formula; symmetry; system; functional; remark; result
amorphous phase of InGaZnO₄ (3 K/ps quench); -; "O atom (bonded to 1 In and 3 Zn; 3.48 Å from the defect) at interstitial H (charge +1; as a hydroxyl; nearest metals Zn at 2.4 Å, In at 2.6 Å, In at 2.7 Å, Zn at 2.9 Å and Zn at 3.0 Å)"; DFT (r2SCAN); "such values missed their lab check; a learned potential made the glass"; "quadrupole coupling C_Q of ¹⁷O -1.69 MHz; field-gradient asymmetry η 0.18"
Ni(PF₃)(ads) → Ni(ads) + PF₃(ads) on NiSi(111) with mixed Ni/Si termination; -; -; r2SCAN+rVV10//rev-vdW-DF2; the same calculation in rev-vdW-DF2 missed its lab check; activation barrier from the adsorbed reactant 1.02 eV
layered hexagonal phase of AlN containing calcium at 16.7% and zirconium at 16.7% of the cation sites, constrained to stay flat; -; zero stress, one Al₃₂Ca₈Zr₈N₄₈ special quasirandom structure (SQS); HSE06 on r2SCAN+rVV10 geometries; not checked against measurements; "highest filled level relative to the wurtzite phase's (aligned at the anions) 0.38 eV; lowest empty level relative to the wurtzite phase's (aligned at the anions) -0.55 eV"
Aurivillius-phase strontium bismuth tantalate; Cmc2₁; indium dopant on a strontium site (InSr); DFT (r2SCAN); -; "Bader charge of the In atom (defect charge +1) 1.97 e; Bader charge of the In atom (defect charge -1) 0.87 e"
antipolar orthorhombic (Pbca) ZrO2 with Y on 6.25% of the cation sites and F on 3.12% of the anion sites; -; stress-free, one quasi-random Zr30Y2O62F2 cell; DFT (PBEsol); not checked against measurements; calculated band gap (counting any defect levels) 3.79 eV
the gas-phase dissociative ionization e⁻ + SiCl3(SH) → SiCl3 + SH⁺ + 2 e⁻; -; -; CCSD(T)//ωB97X-D3(BJ); not checked against measurements; thermochemical threshold energy at 0 K 14.17 eV
tetragonal SnO₂ (P42/mnm) with 2.08% of the O atoms replaced by H (1.1×10²¹ cm⁻³); -; periodic charge-neutral doping, pristine r2SCAN lattice constants, SOC not included; TASK on r2SCAN geometries; the same calculation in HSE06 missed its lab check; "optical effective mass along c (undoped host with as many electrons in rigid bands) 0.366 m_e; optical effective mass perpendicular to c (undoped host with as many electrons in rigid bands) 0.442 m_e"
a-Ga-Zn-O (cation ratio Ga:Zn = 1:1); -; "O atom (bonded to 1 Ga and 2 Zn; 3.11 Å from the defect) at an O vacancy holding one H (charge -1; as H on metal; the missing O was bonded to 2 Ga and 2 Zn; nearest metals Ga at 1.3 Å, Zn at 1.8 Å, Zn at 2.1 Å, Zn at 3.2 Å and Zn at 3.4 Å)"; DFT (r2SCAN); "such values missed their lab check; a learned potential made the glass; metals trap two of the electrons, and in HSE06 such forms are almost never as stable as charge +1"; "quadrupole coupling C_Q of ¹⁷O 4.64 MHz; field-gradient asymmetry η 0.84"
Ca+Ta co-substituted GaN in the zinc blende structure (cation site fractions: Ca 8.33%, Ta 4.17%); -; zero stress, one Ga₄₂Ca₄Ta₂N₄₈ special quasirandom structure (SQS); DFT (PBEsol); not checked against measurements; energy relative to the wurtzite phase 61.2 meV per formula unit
Si-terminated PtSi(011) with adsorbed cyclo[C(CH)CCHCHCH] (axes b < a < c); -; -; rev-vdW-DF2; -; "shortest bond from adsorbate C to surface Si 1.84 Å; longest C-C bond length within the adsorbate 1.50 Å"
zinc oxide (ZnO); -; hydrogen-lithium pair (Hᵢ–Li_Zn), lowest formation energy configuration for each q; hybrid DFT (HSE06); not checked against measurements; "change in formation energy at a hydrostatic volume change of -1.5% (charge 0) 25 meV; change in formation energy at a hydrostatic volume change of +1.5% (charge 0) -32 meV; change in formation energy at -2% biaxial strain in the (001) plane (charge 0) 3 meV; change in formation energy at +2% biaxial strain in the (001) plane (charge 0) -24 meV; change in formation energy at -1% strain under uniaxial stress along [100] (charge 0) 1 meV; change in formation energy at +1% strain under uniaxial stress along [100] (charge 0) -3 meV"
amorphous mixed oxide of indium, gallium and zinc in the atomic proportions 1:1:4; -; "O atom (neighbours Ga at 1.86 Å (which has 3 O), Zn at 1.95 Å (4 O), Zn at 1.95 Å (4 O); 3.2 Å from the defect) at an O vacancy (charge +1; the missing O was bonded to 1 In, 1 Ga and 2 Zn; nearest metals Ga at 1.8 Å, Zn at 2.0 Å, In at 2.5 Å, Zn at 2.6 Å and Ga at 3.2 Å)"; HSE06 on r2SCAN geometries; "not checked against measurements; a learned potential made the glass; this form is never the stable one in HSE06"; "isotropic ¹⁷O hyperfine coupling -44.5 MHz; principal ¹⁷O hyperfine value (smallest in size) -32.3 MHz; principal ¹⁷O hyperfine value (middle in size) -32.5 MHz; principal ¹⁷O hyperfine value (largest in size) -68.6 MHz"
gas-phase reaction VBr4 + H2O → VBr3(OH) + HBr; -; -; CCSD(T)//PBE0-D3(BJ); not checked against measurements; reaction enthalpy at 298 K 15.7 kJ/mol
tungsten (W); Pm3̄n; O bound to a monovacancy, most stable of the nonequivalent W vacancy sites, O neighboring 4 W; PBEsol on rescaled r2SCAN geometries; not checked against measurements; "binding energy of interstitial O to the vacancy (positive if they attract, without zero-point energy) 1.67 eV; binding energy of interstitial O to the vacancy (positive if they attract, with zero-point energy from r2SCAN) 1.71 eV"
amorphous silicon nitride with 20 at.% incorporated H (SiN:H, simulated as Si₄₄N₆₂H₂₆); -; reaction Si-N + H2O → Si-OH + H-N of one molecule with one Si-N bond, representative scissile bond of 1.8 Å, attacked Si center 4-fold coordinated by N, departing N 3-fold by Si, angled 113° and 140° from that bond; PBE0-D3(BJ) on r2SCAN+rVV10 geometries; "the glass is a bond-switching model; the attacked bond doesn't fully break"; "calculated gap of the cell at Γ (at the transition state) 5.98 eV; calculated gap of the cell at Γ (in the product) 5.92 eV"
the (33-61) twin boundary in WC-type TaN; -; -; DFT (r2SCAN); -; "shortest N-N distance 2.52 Å; shortest N-Ta distance 1.96 Å; shortest Ta-Ta distance 2.69 Å"
Ru(dmbd)(CO)3 adsorbed on Al-terminated RuAl(100) precovered with 4.3 C2H5 per nm²; -; 1.61 nm² cell, dmbd: 2,3-dimethylbutadiene; rev-vdW-DF2; "this method missed its lab check on clean surfaces; it binds differently on the clean surface"; change in adsorption energy from the clean surface (positive if weaker) 0.72 eV
gaseous MoSF4; -; name: tetrafluorosulfidomolybdenum; CCSD(T)//ωB97X-D3(BJ); not checked against measurements; "vertical ionization energy 12.17 eV; adiabatic ionization energy (the cation is rearranged) 11.24 eV; vertical electron affinity 2.67 eV; adiabatic electron affinity 3.19 eV; anion vertical detachment energy 3.51 eV"
aqueous Si(OSiH₃)(OH)₂-OSiH₃ + NH₃ reaction (Si–O cleavage, SiO₂ cluster model); -; explicit solvation by 3 further H2O, 1 mol dm⁻³ etchant, by an associative mechanism; ωB97M-V/SMD//B3LYP-D4; this method missed its lab check; "gas-phase electronic part of the Gibbs energy barrier at 25 °C 25.0 kJ/mol; continuum solvation part of the Gibbs energy barrier at 25 °C 12.9 kJ/mol; zero-point part of the Gibbs energy barrier at 25 °C 11.6 kJ/mol; thermal enthalpy part of the Gibbs energy barrier at 25 °C -12.4 kJ/mol; entropic (-TΔS) part of the Gibbs energy barrier at 25 °C 84.8 kJ/mol"
gaseous TeCl⁻; -; anion of: tellurium monochloride; ωB97M-V//ωB97X-D3(BJ); -; ground-state spin multiplicity 1
beta-Si3N4; P63/m; As on Si's site, charge -2, spin 1/2, about C1 symmetry, nucleus: Si with 4 N at 1.70 to 1.75 Å, 2.7 Å from the atom with the most spin; DD-PBE0 on HSE06 geometries; this charge is never the stable one; net spin on the atom (in its Voronoi cell) 0.033 electrons
breakup of the free negative ion FeF(CO)⁻ into Fe(CO)⁻ and F fragments; -; -; ωB97M-V//ωB97X-D3(BJ); "not checked against measurements; spin-contaminated"; dissociation energy at 0 K 6.10 eV
MoOCl₄ on clean Co(0001); -; intact molecule, surface coverage 1.19 nm^-2; r2SCAN+rVV10; at best metastable, as a reacted form is lower in r2SCAN+rVV10; "deformation energy of the surface 0.35 eV; deformation energy of the adsorbate 3.65 eV; interaction energy of the deformed adsorbate and surface -8.32 eV; nonlocal dispersion term of the adsorption energy -0.85 eV; zero-point energy change on adsorption -0.02 eV; highest harmonic wavenumber of the adsorbate 557 cm-1"
the gas-phase ion-pair formation e⁻ + MoEtCl → MoCl⁻ + C2H5⁺ + e⁻; -; -; PBE0-D3(BJ)//ωB97X-D3(BJ); "not checked against measurements; a ground state's spin is unsure"; thermochemical threshold energy at 0 K 9.48 eV
trifluoroacetylacetone (enol) adsorbed on bare TiN(100); -; intact molecule, surface coverage 0.86 nm^-2; vdW-DF2; "the same calculation in r2SCAN+rVV10 missed its lab check; at best metastable, as a reacted form is lower in r2SCAN+rVV10"; adsorption energy (negative if bound) -2.20 eV
amorphous Al2O3 on amorphous InGa3Zn2O8; -; "O atom (bonded to 1 H at 0.98 Å, 1 Ga at 1.84 Å and 1 Zn at 1.99 Å; bonded to the added H; 1.7 Å into the amorphous InGa3Zn2O8 from the interface) at a Ga vacancy with added 2 H (charge -1; 2.4 Å into the amorphous InGa3Zn2O8 from the interface) in a stack"; r2SCAN ΔSCF on HSE06 geometries; "atoms' shifts narrowly missed their lab check; one small model of the interface; includes a wider rearrangement of the stack"; core-level O 1s binding-energy shift (relative to the same atom without the defect) 0.71 eV
Pd₃Tl₂S₂; R3̄m; DFT-r2SCAN optimised crystal structure; r2SCAN + Boltzmann transport with a constant mean free path; "this method missed its lab check; a component's sign depends on the scattering that is assumed; the bands' parts of the mean Hall coefficient nearly cancel, so unequal scattering could change even its sign"; "ordinary weak-field Hall coefficient at 295 K (negative if electron-like) (field along a) -6.67 ×10⁻¹⁰ m³/C; ordinary weak-field Hall coefficient at 295 K (negative if electron-like) (field along c) -1.42 ×10⁻¹⁰ m³/C; ordinary weak-field Hall coefficient at 295 K (negative if electron-like) (averaged over directions) -4.92 ×10⁻¹⁰ m³/C"
amorphous mixed oxide of indium, gallium and zinc in the atomic proportions 4:2:3; -; "O atom (bonded to 2 In and 1 Ga; 3.70 Å from the defect) at an O vacancy holding one H (charge +1; as H on metal; the missing O was bonded to 2 In and 2 Zn; nearest metals In at 2.0 Å, Zn at 2.2 Å, In at 2.3 Å, Zn at 2.6 Å and In at 3.4 Å)"; DFT (r2SCAN); "not checked against measurements; a learned potential made the glass; without the cell's charged background, about 0.2 eV higher per unit of positive charge; with the core hole its sign may differ"; "initial-state O 1s binding-energy shift (relative to its element's mean in the defect-free film) -0.31 eV; initial-state O 1s binding-energy shift (relative to the same atom without the defect) 0.09 eV"
bare Si(001)-2×1 surface; -; "reaction Ge2H6(g) → Ge2H5* + H* (dissociative adsorption; Ge2H5 goes to the Ge atom and H to the Si atom) at neighbouring atoms of two dimers in one row (bare Si and bare Ge), slab model with a 2.36 nm² lateral cell"; transition-state theory on r2SCAN+rVV10; this method missed its lab check on barriers; "log10 of the rate constant of crossing the barrier in s⁻¹ (from the adsorbed state, 800 °C) 10.6; log10 of the rate constant of crossing the barrier in s⁻¹ (from the adsorbed state, 1000 °C) 10.8"
gaseous CoOCl⁺; -; quartet, cation of: chlorooxocobalt; ωB97X-D3(BJ); a ground state's spin is unsure; "Hirshfeld charge on the Co atom 0.84 e; Hirshfeld charge on the O atom 0.01 e; Hirshfeld charge on the Cl atom 0.15 e; Hirshfeld spin population on the Co atom 2.06; Hirshfeld spin population on the O atom 0.91; Hirshfeld spin population on the Cl atom 0.02"
bare Mo(110); -; Ru atom (bonded to 7 C, and to 3 Mo of the surface) of intact adsorbed (benzene)(1,3-cyclohexadiene)ruthenium, coverage 0.89 per nm²; PBEsol ΔSCF on r2SCAN+rVV10 geometries; "not checked against measurements; partly dissociated, with a bond stretched by over 18%; less sure for a transition metal in a compound"; core-level Ru 3d5/2 binding-energy shift (relative to Ru bonded to 10 C in gaseous Ru(C6H6)(chd), after adding the adsorbate-free surface's work function) -0.37 eV
amorphous mixed oxide of indium, gallium and zinc in the atomic proportions 10:1:1; -; O atom (bonded to 4 In at 2.14 to 2.23 Å), undefected host, quenched structure no. 1; r2SCAN with semicore states; "such values missed their lab check; a learned potential made the glass"; quadrupole coupling C_Q of ¹⁷O 2.16 MHz